Calculated properties

## Sn₂Si in P3m1, no. 156
PET-OMat-S (machine-learned potential) results
bulk modulus B: 44 GPa

## Zr₃TiO₈ in I4̄2m, no. 121, (110) plane strained biaxially by +2%, remaining dimensions unchanged
PBEsol results
remark: doubtful
E_strained − E_unstrained: 9.321 meV/atom

## MgTiO₃ in I4/mcm, no. 140
r2SCAN results
remark: doubtful: it includes the strain energy of another functional's geometry
formation energy from the elements: -3.0 eV atom⁻¹
expt.: MgTiO3 (R-3): formation enthalpy = -1571.8 kJ/mol (298 K)

## MnFe₂Pt in Pmm2, no. 25, +3% uniaxial deformation along [010]
revTPSS results
density of states within about 0.2 eV of the Fermi energy: 0.651 states/eV per atom
spin polarisation near the Fermi level: -38.00 %
largest atomic spin magnetic moment: 3.458 Bohr magnetons

## Sb₂Se₃ in Pnma, no. 62, ε_biax = -2% in the (100) plane
LDA results
remark: doubtful: the k-points may have missed a band edge, or a crossing of bands
hole effective mass (harmonic mean over directions): 0.520 m0

## In6AlGaS8 in Amm2
rSCAN results
conduction-band effective mass: 0.42 m0

## GeSiO₄ in I4̄, no. 82, ε_biax = -2.4% in the (110) plane
PBEsol results
remark: doubtful
hole effective mass (harmonic mean over directions): 3.576 m0

## Y₂Ga₃N₅ in I4/mmm, no. 139
rSCAN results
remark: doubtful
hole effective mass (harmonic mean over directions): 0.846 m0